Computed values

m-HfO2 (P21/c), on a (111) polar-phase template at +2% epitaxial strain, each phase in its own minimum-energy orientation by r²SCAN+rVV10 → effective coordination number of Hf 6.7, mean bond length of Hf 2.124 Å, effective coordination number of O 3.4, mean bond length of O 2.122 Å
Hf0.5Zr0.5O2 in the antipolar orthorhombic phase, space group Pbca (No. 61), in-plane lattice fixed to the polar phase's (111) plane at 0% biaxial strain, most stable orientation of this phase, one Hf16Zr16O64 special quasirandom structure by r²SCAN+rVV10 → effective coordination number of Hf 6.9, mean bond length of Hf 2.138 Å, effective coordination number of Zr 6.8, mean bond length of Zr 2.150 Å, effective coordination number of O 3.5, mean bond length of O 2.142 Å
t-phase (P42/nmc) HfO2 with an uncompensated O-vacancy concentration of 4.69% of O sites, Hf32O61 cell at its equilibrium lattice parameters by r²SCAN+rVV10 → effective coordination number of Hf 6.3, mean bond length of Hf 2.136 Å, effective coordination number of O 3.3, mean bond length of O 2.136 Å